* Ga3 Nb5 (#140), (112) surface plane: GGA-PBEsol surface energy γ 2.40 J/m²
* B1 Cl2 K1 O3 Zn2 (#155), (10-14) surface plane: r²SCAN surface energy γ 0.40 J/m²
* A15 V3Co, (111) surface plane, ISPIN = 1: r²SCAN surface energy γ 3.28 J/m²
* Ag1 Cu1 Sn1 Te4 Zn1 (#82), (121) surface plane: r2SCAN+rVV10 surface energy γ 0.48 J/m²
* Bi2 Nd1 Zn1 (#129), (100) surface plane: r2SCAN+rVV10 surface energy γ 0.59 J/m²
* Fe1 Mn5 (#65), (130) surface plane: r²SCAN surface energy γ 2.08 J/m²
* Ga1 Sr1 Zn1 (#194), (10-12) surface plane: r²SCAN surface energy γ 0.73 J/m²
* Ho1 Pd1 Zn1 (#189), (20-21) surface plane: r²SCAN surface energy γ 1.27 J/m²
* cherepanovite (rhodium monoarsenide), (001) surface plane: r²SCAN surface energy γ 0.87 J/m²
* Al3 Dy2 Fe14 (#160), (11-23) surface plane: r²SCAN surface energy γ 1.95 J/m²
* Ba4 La1 O5 (#79), (101) surface plane: r²SCAN surface energy γ 0.50 J/m²
* La3 Li1 Mn1 O7 (#11), (11-2) surface plane: r²SCAN surface energy γ 1.15 J/m²